Simulation summary

Task: estimate the r2SCAN meta-GGA result for β-Cu2V2O7 (C2/c) (remark: not the ground state).
Answer: Debye characteristic temperature from elastic data 395.1 K